DFT results

1. stack of pseudomorphic Si0.75Ge0.25 on Si(001), interface ID: 2: HISS (remark: not checked against measurements) conduction band offset (CBM of Si less that of Si0.75Ge0.25) -0.04 eV
2. a stack of pseudomorphic Si0.5Ge0.5 on Si(001), interface 1: r2SCAN meta-GGA (remark: not checked against measurements) conduction band offset (CBM of Si less that of Si0.5Ge0.5) -0.14 eV
3. heterostructure of GaSe-type monolayer AlS on polar monolayer α-In₂Se₃, 2×2 on √3×√3 cells, rotated by 30°, the polar layer strained to fit, the polar layer's dipole towards GaSe-type AlS, which lies on its fourfold side: rev-vdW-DF2 (remark: not checked against measurements) conduction band offset (GaSe-type AlS's edge minus the polar layer's) 0.301 eV, conduction band edge of GaSe-type AlS relative to the vacuum below the polar layer -5.504 eV